Calculated properties

Within vdW-DF2, EtI adsorbed on bare Cu(111) (coverage 1.14 per nm², intact) is found to have a length of the shortest adsorbate-to-surface I-Cu bond of 3.10 Å.